Simulation summary

r2SCAN ΔSCF on r2SCAN+rVV10 geometries gives an F atom (bonded to Si of the surface; F-surface Si 1.58 Å) of reacted NF3 (split into FNO (with O from the slab, with no bond to the surface) and 2 × F (on Si)) on dried amorphous SiO2 substrate with exposed, strained silicon sites and 1.4 × 10¹⁴ free OH groups per cm² (coverage 0.69 per nm²) (remark: not checked against measurements; one small patch, and a learned potential made the glass; the surface is metastable, as it has a lower form; other products may be lower) a F 1s core-level shift (CLS) from the line of F bound to N in gas-phase NF3 of -2.23 eV, an initial-state contribution to the fluorine 1s chemical shift from fluorine bonded to nitrogen in NF3 vapour of -1.71 eV and a F 1s BE shift due to final-state effects, referenced to F bound to N in NF3 vapor of -0.52 eV.

r2SCAN predicts that a scandium substitutional on hafnium (ScHf) in t-HfO2 has a closest scandium–oxygen distance, charge state +1 of 2.01 Å and a scandium displacement from the lattice site in the +1 charge state of 0.30 Å.

r2SCAN gives amorphous gallium zinc oxide (Ga:Zn = 2:1 in atomic ratio) with interstitial hydrogen (charge +1, as a hydroxyl whose O is bonded to Ga at 1.90 Å, Zn at 2.11 Å, Zn at 2.14 Å, with the next O 1.6 Å from H) (remark: a learned potential made the glass; this method's wavenumbers just missed their lab check) a harmonic O-H stretching frequency of 2992 1/cm, an O–H bond length of 1.000 Å and a Bader charge of H of 0.61 e.

HSE06 on r2SCAN geometries gives an O atom (bonded to 1 Ga and 3 Zn; to 1 Ga and 2 Zn without the defect; 3.81 Å from the defect) at an O vacancy (charge 0; the missing O was bonded to 1 In, 1 Ga and 2 Zn; nearest metals Ga at 1.7 Å, Zn at 1.8 Å, Zn at 2.3 Å, In at 2.4 Å and Zn at 3.2 Å) in amorphous InGaZnO4 (remark: such values missed their lab check; a learned potential made the glass) an electric quadrupole coupling constant C_Q of the O-17 nucleus of -2.74 MHz.

r2SCAN+rVV10 predicts that the reaction Hf(OiPr)4 → Hf(OiPr)3* + OiPr* (Hf(OiPr)4 = tetraisopropoxohafnium) on bare W(110) surface (1.48 nm² cell) (remark: this method missed its lab check on barriers; a lower path may exist) has an activation energy from the adsorbed state of 0.53 eV and an E_TS − E(separated reactants) of -3.48 eV.

HSE06 predicts that a complex of an oxygen substitutional on nitrogen and an oxygen substitutional on nitrogen (ON–ON) in β-Si3N4 (in its lowest form at each charge) (remark: the pair may not be bound; not checked against measurements) has a minimum principal component of the elastic dipole tensor, charge state +2, Fermi level at the valence band maximum (positive for expansion) of -3.6 eV, a middle of the three eigenvalues of the elastic dipole P, charge state q = +2, Fermi level pinned at the VBM, P > 0 for expansion of -3.6 eV and a P_max(q = +2, E_F = E_VBM), largest eigenvalue of the elastic dipole tensor (positive = expansion) of -2.7 eV.

transition-state theory on r2SCAN+rVV10 predicts that Mo(CO)6 adsorbed on a full inhibitor layer of acetylacetone (enol) (bound by Hacac → C5H7O2* + ½ H2; 3.3 per nm²) on bare Mo(110) (1.54 nm² cell, gas at 10 Pa) (remark: not checked against measurements; with estimated vibrations) has a lg θ_eq for molecular adsorption at 250 °C, with no reactions considered of -8.9.

RPBE on r2SCAN geometries gives Au_Cu at the (111) CTB in Cu [Fm-3m, No. 225] (remark: not checked against measurements) an E_seg at the site nearest the fault plane, negative for binding of -0.007 eV.